First-principles data

- CdAu2F8 (P4/mcc): r²SCAN energy of formation -1.58 eV/atom
- Mg7GaV8O16 (P-1): r²SCANh largest atomic moment 2.18 μB, magnetisation 0.04 T, lead of parallel spins over the best other order -254 meV per magnetic atom
- HfTi3N (C2/m), (31-2) slab: r²SCAN (remark: on (31−2), with the saddle 0.84 eV below the gas) barrier to splitting gaseous H2O in r2SCAN 0.00 eV
- BaIn2Te4 (Cccm): the study of doping limits (r²SCAN, against HSE06's band edges) n-type doping limit below the conduction-band bottom -0.33 eV, p-type doping limit above the valence-band top 0.27 eV, lower doping limit -0.33 eV
- Lu2Co3Al (R-3m), (21-31) slab: r²SCAN work function 3.47 eV
- Mo3B2 (P4/mbm), isolated Ga solute atom: r²SCAN heat of solution of Ga 0.44 eV, heat of solution of Ga at saturation 1.18 eV, change of volume by one atom of Ga -2.1 Å³
- V20GaSi4C7 (Cmm2), (131) slab: r²SCAN surface energy 2.95 J/m2
- scheelite-type BaMoO4 (I41/a): HSEsol net moment 0.00 μB/atom
- SrAs2 (P21/m): r²SCAN+rVV10 density 5.16 g/cm³, energy above competing phases 23 meV/atom, cohesive energy 3.60 eV/atom, states at Fermi level 0.06 per eV per atom
- LiIn(CN2)2 (Pbcn): r²SCANh computed least direct gap 4.23 eV, computed band gap with spin-orbit coupling 4.23 eV, density 3.55 g/cm³, energy above competing phases -21 meV/atom
- Mg3FeAl9Si5 (P-62m): r²SCAN density 2.89 g/cm³, energy above competing phases 32 meV/atom, cohesive energy 3.71 eV/atom, states at Fermi level 0.21 per eV per atom
- Dy4Te3S4 (C2/m): r²SCAN density 6.33 g/cm³, energy above competing phases -2 meV/atom